DFT results

CsMg3ZnSbAs2 (Pmm2) was studied in DFT (PBEsol), where its theoretical smallest direct gap equals 0.692 eV. Within DFT (r2SCAN), ZrTi3O8 (Pm) (uniaxial [010] strain of +2.4%) is found to have an average volume per atom of 12.3 Å^3/atom.